compound  symmetry  case  method  remark  result
AlN(0001), with three F for every four top Al atoms  -  C atom (in C2H6In; bonded to 3 H and In) of reacted InMe3 (split into C2H6In (on Al and F) and CH3 (on Al)), coverage 1.00 per nm²  HSE06 ΔSCF on r2SCAN+rVV10 geometries  not checked against measurements; the slab has an unscreened polarization field; other products may be lower  chemical shift ΔE$_b$ of the C 1s core level relative to C with 3 H and one In as bonded neighbours in an isolated In(CH3)3 molecule 0.79 eV
p(2×2) asymmetric-dimer phase of clean Si$_{0.5}$Ge$_{0.5}$(100)  -  C atom (bonded to H and 2 O) of intact adsorbed HCOOH, surface concentration Γ = 0.82 nm⁻²  r2SCAN ΔSCF on r2SCAN+rVV10 geometries  not checked against measurements; one random arrangement of the alloy; less sure, as electrons probably drifted into a level that the hole pulls down  C 1s core-level shift relative to C bonded to H and 2 O in gas-phase HCOOH -2.51 eV; final-state (screening) contribution to the C 1s binding-energy shift relative to C bonded to H and 2 O in gaseous HCOOH -4.81 eV
Si-terminated bare CoSi$_2$(111) surface (outermost trilayer Si-Co-Si)  -  C atom (in a molecule with no bond to the surface; bonded to 3 H and C; one of 3 alike) of intact adsorbed GaEt3, surface concentration Γ = 0.91 nm⁻²  RPBE ΔSCF on r2SCAN+rVV10 geometries  not checked against measurements; at best metastable, as a reacted form is lower  C 1s CLS (reference: C bonded to 3 H and C in gas-phase Et3Ga, work function φ of the adsorbate-free surface added) -1.69 eV
pristine TiN(100)  -  C atom (in CO; bonded to O, and to Ti of the surface) of the adsorbed product of the step CoCp(CO)2 → Co(C5H5)(CO)* + CO*, surface concentration Γ = 0.86 nm⁻²  RPBE ΔSCF on r2SCAN+rVV10 geometries  not checked against measurements; the product may have lower forms  C 1s binding energy plus the adsorbate-free surface's work function, minus the 1s binding energy of C bonded to O and Co in gas-phase CoCp(CO)2 -4.21 eV
pristine (010) facet of β-phase Ga$_2$O$_3$  -  C atom (bonded to H and 2 C) of intact adsorbed hexafluoroacetylacetone (enol), surface concentration Γ = 0.73 nm⁻²  PBEsol ΔSCF on r2SCAN+rVV10 geometries  not checked against measurements; the surface is metastable, as it has a lower form; at best metastable, as a reacted form is lower; a bond of the surface opens  C 1s core-electron binding energy shift (ΔCEBE) relative to C bonded to H and 2 C in the free Hhfac molecule -1.02 eV
SiO$_2$ (nitrided) on SiC (4H polytype, (11-20) plane)  -  C atom (bonded to 1 H at 1.11 Å and 3 Si at 1.92 to 1.93 Å; bonded to the added H; 2.3 Å into the 4H-SiC from the interface) at interstitial H (charge +1; 3.3 Å into the 4H-SiC from the interface) in a stack  HSE06 ΔSCF  atoms' shifts narrowly missed their lab check; one small model of the interface  change in the same atom's C 1s binding energy on introducing the defect 1.66 eV
Ru(0001) slab with an ordered (2×2) overlayer of O adatoms in threefold hcp positions (¼ monolayer)  -  C atom (bonded to 3 C and Hf; one of 2 alike) of intact adsorbed Hf(MeCp)2Me(OMe), surface concentration Γ = 0.57 nm⁻²  PBEsol ΔSCF on r2SCAN+rVV10 geometries  not checked against measurements; at best metastable, as a reacted form is lower  core-level C 1s binding-energy shift (relative to C bonded to 3 C and Hf in gaseous Hf(MeCp)2Me(OMe), after adding the adsorbate-free surface's work function) -0.10 eV
amorphous InGaZnO4 with 6.9 OH per nm²  -  C atom (bonded to 2 H, N and C; one of 4 alike) of intact adsorbed Hf(NEtMe)4, coverage 0.43 per nm²  HSE06 ΔSCF on r2SCAN+rVV10 geometries  not checked against measurements; one small patch, and a learned potential made the glass; the surface is metastable, as it has a lower form; at best metastable, as a reacted form is lower  XPS chemical shift of C 1s vs. C bonded to 2 H, N and C in Hf(NEtMe)4(g) -0.56 eV
pristine Mo(110)  -  C atom (bonded to 3 H and C; C-C 1.51 Å) of intact adsorbed Ru(EtCp)2, surface concentration Γ = 0.89 nm⁻²  RPBE ΔSCF on r2SCAN+rVV10 geometries  not checked against measurements; partly dissociated, with a bond stretched by over 18%  core-level C 1s binding-energy shift (relative to C bonded to 3 H and C in gaseous Ru(EtCp)2, after adding the adsorbate-free surface's work function) -0.95 eV
aminated monoclinic HfO2(001), with 3.8 bridging NH2 and 3.8 bridging OH per nm²  -  C atom (in CO2; bonded to 2 O, and to N of the surface) of reacted CO2 (turned into CH2NO2 (with NH2 from the slab, on Hf)), coverage 0.95 per nm²  r2SCAN ΔSCF on r2SCAN+rVV10 geometries  not checked against measurements; the surface is metastable, as it has a lower form; other products may be lower; less sure, as electrons probably drifted into a level that the hole pulls down  C 1s CLS relative to C coordinated to 2 O in an isolated CO$_2$ molecule -3.36 eV; final-state term of ΔBE(C 1s) vs. gas-phase CO$_2$ (reference C bonded to 2 O) -2.73 eV
pristine (0001) facet of β-phase Si$_3$N$_4$  -  C atom (bonded to H and 2 C, and to Si of the surface) of intact adsorbed hexafluoroacetylacetone (enol), surface concentration Γ = 0.67 nm⁻²  PBEsol ΔSCF on r2SCAN+rVV10 geometries  not checked against measurements; the surface is metastable, as it has a lower form; at best metastable, as a reacted form is lower  C 1s core-electron binding energy shift (ΔCEBE) relative to C bonded to H and 2 C in the free Hhfac molecule -0.93 eV
H-terminated Si(100)-(2×1) (one H per dimer atom)  -  C atom (in C6H14O3V; bonded to 3 H and C; one of 4 alike) of the adsorbed product of the step Si-H* + VO(OiPr)3 → Si-VO(OiPr)2* + iPrOH, surface concentration Γ = 0.85 nm⁻²  r2SCAN ΔSCF on r2SCAN+rVV10 geometries  not checked against measurements; the product may have lower forms  core-level C 1s binding-energy shift (relative to C bonded to 3 H and C in gaseous VO(OiPr)3) -0.57 eV; initial-state part of the C 1s shift (relative to C bonded to 3 H and C in gaseous VO(OiPr)3) 0.50 eV; final-state (screening) part of the C 1s shift (relative to C bonded to 3 H and C in gaseous VO(OiPr)3) -1.07 eV
pristine W(110)  -  C atom (bonded to 3 H and Ga, and to W of the surface; one of 2 alike) of intact adsorbed GaMe3, surface concentration Γ = 0.88 nm⁻²  r2SCAN ΔSCF on r2SCAN+rVV10 geometries  not checked against measurements; at best metastable, as a reacted form is lower  chemical shift ΔE$_b$ of the C 1s core level, vacuum-referenced by adding the adsorbate-free surface's work function, relative to C bound to 3 H and Ga in an isolated Ga(CH3)3 molecule -1.31 eV; initial-state part of the C 1s shift (relative to C bonded to 3 H and Ga in gaseous GaMe3, after adding the adsorbate-free surface's work function) 1.58 eV; final-state (screening) part of the C 1s shift (relative to C bonded to 3 H and Ga in gaseous GaMe3, after adding the adsorbate-free surface's work function) -2.89 eV
(101)-oriented α-cristobalite SiO$_2$ with a single-silanol surface concentration of 4.9 × 10¹⁴ cm⁻²  -  C atom (in C8H21HfO4; bonded to 2 H, O and C; C-O 1.45 Å, C-C 1.51 Å) of reacted Hf(OEt)4 (turned into C8H21HfO4 (with H from the slab, on O)), surface concentration Γ = 0.61 nm⁻²  HSE06 ΔSCF on r2SCAN+rVV10 geometries  not checked against measurements; other products may be lower  core-level C 1s binding-energy shift (relative to C bonded to 2 H, O and C in gaseous Hf(OEt)4) 0.31 eV
bare hexagonal La2O3(0001)  -  C atom (bonded to 2 H, C and S) of intact adsorbed EtSH, coverage 0.83 per nm²  PBEsol ΔSCF on r2SCAN+rVV10 geometries  not checked against measurements; at best metastable, as a reacted form is lower; a little less sure, as it converged slowly  core-level C 1s binding-energy shift relative to C bonded to 2 H, C and S in gaseous EtSH -0.99 eV
clean, distorted cubic TaN(100) surface  -  C atom (bonded to H, 2 C and Zr; one of 5 alike) of intact adsorbed ZrCp(NMe2)3, surface concentration Γ = 0.65 nm⁻²  RPBE ΔSCF on r2SCAN+rVV10 geometries  not checked against measurements; the thin slab distorts; the surface is metastable, as it has a lower form; the slab is probably too thin, so it may be 0.4 eV off; the hole is probably overscreened in this small cell; a charge-transfer final state, so the main line may lie higher  core-level C 1s binding-energy shift (relative to C bonded to H, 2 C and Zr in gaseous ZrCp(NMe2)3, after adding the adsorbate-free surface's work function) -1.27 eV
bare Cu(111)  -  C atom (bonded to 3 H and N; one of 8 alike) of intact adsorbed Zr(NMe2)4, coverage 0.67 per nm²  r2SCAN ΔSCF on r2SCAN+rVV10 geometries  not checked against measurements  core-level C 1s binding-energy shift (relative to C bonded to 3 H and N in gaseous Zr(NMe2)4, a mean over 8 such atoms, after adding the adsorbate-free surface's work function) -0.48 eV; initial-state part of the C 1s shift (relative to C bonded to 3 H and N in gaseous Zr(NMe2)4, a mean over 8 such atoms, after adding the adsorbate-free surface's work function) 1.49 eV; final-state (screening) part of the C 1s shift (relative to C bonded to 3 H and N in gaseous Zr(NMe2)4, a mean over 8 such atoms, after adding the adsorbate-free surface's work function) -1.97 eV
hydroxylated monoclinic ZrO$_2$(-111) surface (4.5 bridging OH/nm²)  -  C atom (bonded to 3 H and N; one of 8 alike) of intact adsorbed Sn(NMe2)4, surface concentration Γ = 0.75 nm⁻²  PBEsol ΔSCF on r2SCAN+rVV10 geometries  not checked against measurements; a bond of the surface opens  C 1s binding energy shift with respect to C bound to 3 H and one N in gas-phase TDMASn -1.21 eV
bare Co(0001)  -  C atom (bonded to 3 H and N; one of 6 alike) of intact adsorbed SiH(NMe2)3, coverage 1.19 per nm²  RPBE ΔSCF on r2SCAN+rVV10 geometries  not checked against measurements; at best metastable, as a reacted form is lower; the hole is probably overscreened in this small cell  E$_B$(C 1s) + Φ(adsorbate-free surface) − E$_B$(C 1s, C bonded to 3 H and N in gas-phase SiH(NMe2)3) -0.28 eV
bare Pd(111)  -  C atom (bonded to H and 2 C, and to Pd of the surface; one of 5 alike) of intact adsorbed aniline, coverage 0.95 per nm²  PBEsol ΔSCF on r2SCAN+rVV10 geometries  not checked against measurements  core-level C 1s binding-energy shift (relative to C bonded to H and 2 C in gaseous aniline, a mean over 5 such atoms, after adding the adsorbate-free surface's work function) -0.22 eV
pristine GaN(10-10)  -  C atom (in C6H16NSi; bonded to 3 H and C; C-C 1.53 Å) of reacted SiH3(NiPr2) (split into C6H16NSi (on Ga and N) and H (on Ga)), surface concentration Γ = 1.01 nm⁻²  PBEsol ΔSCF on r2SCAN+rVV10 geometries  not checked against measurements; other products may be lower  ΔE$_B$(C 1s) relative to C coordinated by 3 H and one C in SiH$_3$(NiPr$_2$) gas -0.57 eV
4H-SiC  P63mc  interstitial Fe, 4H polytype, charge -2, atom: C with 4 Si at 1.78 to 1.95 Å and 1 Fe at 2.03 Å, 2.0 Å from the defect  HSE06 ΔSCF on r2SCAN geometries  such values missed their lab check  ΔE$_B$(C 1s) relative to the same site in the perfect lattice -0.99 eV; C 1s core-level binding energy shift relative to the average over C sites in the perfect crystal -1.02 eV
clean C54-TiSi$_2$(001) slab  -  C atom (in C6H18N3Ti; bonded to 3 H and N; 2.9 Å above the adsorbate-free surface's top heavy atom) of reacted TiCp(NMe2)3 (split into C6H18N3Ti (on Si and Ti) and C5H5 (on Ti)), surface concentration Γ = 0.64 nm⁻²  r2SCAN ΔSCF on r2SCAN+rVV10 geometries  not checked against measurements; the thin slab distorts; the surface is metastable, as it has a lower form; other products may be lower  core-level C 1s binding-energy shift (relative to C bonded to 3 H and N in gaseous TiCp(NMe2)3, after adding the adsorbate-free surface's work function) -0.88 eV; initial-state part of the C 1s shift (relative to C bonded to 3 H and N in gaseous TiCp(NMe2)3, after adding the adsorbate-free surface's work function) 1.39 eV; final-state (screening) part of the C 1s shift (relative to C bonded to 3 H and N in gaseous TiCp(NMe2)3, after adding the adsorbate-free surface's work function) -2.27 eV
hydroxylated α-Al2O3(0001), with 15.3 bridging OH per nm²  -  C atom (in a molecule with no bond to the surface; bonded to 2 O and C) of intact adsorbed tBuCOOH, coverage 0.73 per nm²  PBEsol ΔSCF on r2SCAN+rVV10 geometries  not checked against measurements; less sure, as electrons probably drifted into a level that the hole pulls down  core-level C 1s binding-energy shift (relative to C bonded to 2 O and C in gaseous tBuCOOH) -1.53 eV